## gas-phase DEA reaction NbO(NH$_{2}$) + e⁻ → Nb(NH$_{2}$) + O⁻
ωB97M-V//ωB97X-D3(BJ) results
remark: not checked against measurements
thermodynamic threshold (T = 0 K): 5.74 eV

## oxygen vacancy near the a-ZrO$_{2}$/a-Al$_{2}$O$_{3}$ interface, 5.4 Å into the amorphous ZrO2 from interface 1, total charge +1, reaction: H in the O vacancy → the vacancy + H on a nearby anion
HISS results
remark: one path at one site in one model; not checked against measurements
forward activation energy: 2.34 eV
reverse activation energy: 0.20 eV
total-energy change from initial to final state: 2.14 eV

## H at an O vacancy site in amorphous In Zn oxide with In and Zn in the atomic ratio 1:5
r²SCAN results
remark: a learned potential made the glass; not checked against measurements; in r2SCAN it would probably ionise first at some sites
standard deviation among sites of the lowest single-hop barrier for hydrogen hopping from a metal to a hydroxyl, charge state +1: 0.22 eV

## diamond cubic silicon, arsenic–vacancy pair (E center) (As$_{\mathrm{Si}}$–Vac$_{\mathrm{Si}}$), total magnetic moment 1 μB for q = 0 and 0 μB for q = -1
HSE06 results
remark: the spin is unsure; other motions may carry the capture; the carrier moves to other atoms on the way, and a lower barrier may exist; such barriers missed their lab check, and real ones can be far lower
ΔE$_{b}$ for h⁺ capture (Marcus), initial charge state -1: 0.23 eV

## splitting of chemisorbed SiF$_{2}$N(CH$_{3}$)$_{2}$ into adsorbed SiFN(CH$_{3}$)$_{2}$ and a fluorine adatom on Si-terminated CoSi$_{2}$(111)
RPBE//rev-vdW-DF2 results
energy barrier for the surface reaction from the adsorbed initial state: 0.92 eV

## a-In-Zn-O (cation ratio In:Zn = 2:1), O atom (neighbours Zn at 1.98 Å (which has 4 O), Zn at 2.03 Å (5 O), In at 2.21 Å (6 O), In at 2.30 Å (5 O); 2.4 Å from the defect) at interstitial H (charge 0; as H on metal; nearest metals Zn at 1.7 Å, In at 2.3 Å, Zn at 2.4 Å, Zn at 2.6 Å and In at 3.2 Å)
HSE06 on r2SCAN geometries results
remark: a learned potential made the glass; the structure isn't a minimum in HSE06; this form is never the stable one in HSE06
spin-up minus spin-down s-electron count in the atomic PAW sphere: 0.004 electrons
p-orbital spin population in the atom's PAW sphere: 0.082 electrons

## Cr(acac)3 adsorbed on hydroxylated α-Al2O3(0001), with 15.3 bridging OH per nm², coverage 0.73 per nm², intact
r2SCAN+rVV10 results
E$_{def}$,surf: 0.15 eV
adsorbate strain energy (distortion/interaction analysis): 0.43 eV
adsorbate-surface interaction energy relative to the deformed fragments: -1.55 eV
nonlocal dispersion contribution to the adsorption energy: -0.85 eV

## boron carbide (B$_{4}$C) (Cm), carbon-site fluorine (F$_{\mathrm{C}}$), 2a site, CN = 4 (B), d$_{avg}$ = 1.56 Å
HSE06 results
remark: the host's gap may be too narrow
transition level (+/-) above E$_{v}$: 1.74 eV
transition level (+/-) below E$_{c}$: 2.05 eV

## zinc adatom on the (111) surface of rhodium
detailed balance with unit sticking on r2SCAN+rVV10//rev-vdW-DF2 results
remark: the same calculation in rev-vdW-DF2 missed its lab check on binding energies; the slab's lower magnetic state isn't used
log10(k$_{d}$/s⁻¹) for desorption at 200 °C: -8.3
log10(k$_{d}$/s⁻¹) for desorption at 300 °C: -4.5
log10(k$_{d}$/s⁻¹) for desorption at 400 °C: -1.8

## the reaction CH2NC* → CHNC* + H* on Ru(0001)
rev-vdW-DF2 results
remark: not checked against measurements
reaction energy E$_{rxn}$, non-interacting separate adsorbates: -0.12 eV

## silanol-terminated SiO$_{2}$ (α-cristobalite, (101) face) with 4.9 single ≡Si–OH sites per nm², N atom (in C12H33N4Ti; bonded to 2 C and Ti; N-C 1.45 to 1.46 Å, N-Ti 1.90 Å; one of 2 alike) of reacted Ti(NEtMe)4 (turned into C12H33N4Ti (with H from the slab, on O)), adsorbed at a surface density of 0.61 × 10¹⁴ per cm²
r2SCAN ΔSCF on r2SCAN+rVV10 geometries results
remark: not checked against measurements; other products may be lower
core-level N 1s binding-energy shift (relative to N bonded to 2 C and Ti in gaseous Ti(NEtMe)4): 0.33 eV
initial-state part of the N 1s shift (relative to N bonded to 2 C and Ti in gaseous Ti(NEtMe)4): 1.02 eV
final-state (screening) part of the N 1s shift (relative to N bonded to 2 C and Ti in gaseous Ti(NEtMe)4): -0.69 eV

## SiH2 adsorbed on bare TiN(100), coverage 0.86 per nm², intact
RPBE results
remark: the same calculation in r2SCAN+rVV10 missed its lab check
energy of adsorption, negative when adsorption is favorable: -2.16 eV

## the gas-phase reaction CH3F → CH2F + H
a collision-limit estimate on PBE0-D3(BJ) with Lindemann falloff results
remark: not checked against measurements
upper-limit log10 k (k in s⁻¹) at 300 °C with 100 Pa of N$_{2}$ as bath gas: -23.7

## AlH(CH$_{3}$)F on Al-terminated RuAl(100)
r2SCAN+rVV10//rev-vdW-DF2 results
remark: the same calculation in rev-vdW-DF2 missed its lab check on binding energies
harmonic Gibbs free energy of adsorption at 10 Pa and 200 °C: -1.22 eV
harmonic Gibbs free energy of adsorption at 10 Pa and 300 °C: -0.94 eV
harmonic Gibbs free energy of adsorption at 10 Pa and 400 °C: -0.66 eV

## HF-assisted hydrolysis of the Si-F bond of Si(SiH$_{3}$)$_{3}$-F (cluster model of halogen-etched Si) in water, associative pathway, 3 additional explicit waters, etchant concentration 1 mol/L
LC-ωPBE-D3(BJ)/SMD//B3LYP-D4 results
remark: this method missed its lab check; no saddle was found, so a constrained structure stands in for it
ΔG$_{TS1}$ relative to the sum of the isolated reactants (Si–O bond making, T = 25 °C): 62.8 kJ mol⁻¹

## orthorhombic Pca2_1 Hf$_{0.5}$Zr$_{0.5}$O$_{2}$ with Al and Si on 6.25% and 3.12% of the cation sites and compensating V_O on 1.56% of the O sites, zero external stress, random alloy modelled by one Zr$_{15}$Hf$_{14}$Al$_{2}$SiO$_{63}$ SQS
HSE06 results
remark: the polar phase is strongly distorted
mean strain-clamped static permittivity, electronic plus ionic: 27.4
static dielectric constant along the long a axis at fixed strain: 19.5
constant-strain static dielectric constant, b-axis component: 27.8
static dielectric constant parallel to the polarization axis c at constant strain: 35.0

## aniline adsorbed on Si0.5Ge0.5(100), with OH on each dimer's Si and H on its Ge, on alternate sides of the row, not dissociated, surface concentration 0.82E14 cm-2
r2SCAN+rVV10 results
remark: one random arrangement of the alloy
E$_{def}$,surf: 0.13 eV
adsorbate strain energy (distortion/interaction analysis): 0.08 eV
adsorbate-surface interaction energy relative to the deformed fragments: -0.97 eV
nonlocal dispersion contribution to the adsorption energy: -0.30 eV

## 2V_Se (adjacent, same sublayer) in free-standing monolayer 1T-PtSe$_{2}$
r2SCAN+rVV10 results
remark: such values missed their lab check
donor level (+/0) above E$_{v}$: 0.22 eV
donor level (+/0) below E$_{c}$: 1.35 eV
charge-state transition energy E(+1/0) on the absolute vacuum scale: -5.73 eV
acceptor level (0/-) above E$_{v}$: 1.45 eV
acceptor level (0/-) below E$_{c}$: 0.12 eV
charge-state transition energy E(0/-1) on the absolute vacuum scale: -4.50 eV

## pair of neutral Nb and Xe atoms in vacuum, lowest unrestricted SCF solution located
scalar-relativistic Hartree-Fock results
remark: unlike r2SCAN's
excess of α over β electrons at an interatomic distance of 1.2 Å: 3
excess of α over β electrons at an interatomic distance of 1.3 Å: 5

## low-density a-InGaZnO$_{4}$ model with ρ = 5.24 g·cm⁻³, O atom (bonded to 2 Ga and 1 Zn at 1.84 to 1.99 Å), non-defective cell, melt-quench realization 2
LAK on r2SCAN geometries results
remark: such values missed their lab check; a learned potential made the glass
¹⁷O NMR quadrupolar coupling parameter C_Q: 5.05 MHz

## TiO$_{2}$:Ta,N (α-PbO$_{2}$ structure, 2 Ta_Ti and 2 N_O per cell of 8 f.u.), lowest-energy configuration found, zero stress
HSE06 on r2SCAN+rVV10 geometries results
remark: the same calculation in r2SCAN+rVV10 missed its lab check; these methods wrongly put other TiO2 phases below rutile; the α-PbO2-type cell's phonons weren't tested
energy relative to rutile: -8.3 meV per formula unit

## Mo(N(CH3)2)4 adsorbed on Mo(110) precovered with 9.1 NH per nm², in-plane cell area 1.75 nm²
rev-vdW-DF2 results
remark: this method missed its lab check on clean surfaces; the layer rearranges into a higher form than its reference, and a lower one may exist
E$_{ad}$ (negative = bound): -1.26 eV

## aqueous conversion of C10H15N2O8⁻ (singlet, protonated at amine N ×2 and carboxyl O) to C10H15N2O8⁻ (singlet, closed by a hydrogen bond from an acidic OH to another of its oxygens, protonated at amine N ×2 and carboxyl O), ligand, in any protonation state: ethylenediaminetetraacetate
r2SCAN-D4/SMD//B3LYP-D4 with no outer waters results
remark: not checked against measurements
ΔG⦵ at 25 °C: -2.6 kJ mol⁻¹

## gas-phase dissociation Mg(NH2)(OtBu) → Mg(OtBu) + NH2
ωB97M-V//ωB97X-D3(BJ) results
remark: not checked against measurements
bond strength (BDE, 0 K): 3.64 eV